DFT-PBE predicts that ZrY (space group Pm-3m) has a magnetic moment of 0.0 μB/atom.
r²SCAN+U gives V7O12 (space group P-1) a volume of 10 Å³/atom.
DFT (r2SCAN) predicts that Cs3LiNi2O4 (space group I4/mmm) has a magnetic moment of 0.0 μB/atom.
r²SCAN+D3 predicts that AuCuRb4Cl8 (space group Cmmm) has a magnetic moment of 0.0 μB/atom.